formula & system & theory & remark & elastic modulus C11 [GPa] & elastic modulus C12 [GPa] & elastic modulus C13 [GPa] & elastic modulus C33 [GPa] & elastic modulus C44 [GPa] \\
\hline
Mg and Ti co-doped wurtzite AlN (16.7% and 16.7% of cation sites, respectively) & single-domain (0001) epitaxial film, +1% biaxial strain, alloy modeled by one Al$_{32}$Mg$_8$Ti$_8$N$_{48}$ SQS & r2SCAN meta-GGA & not checked against measurements & 318 & 127 & 117 & 230 & 108 \\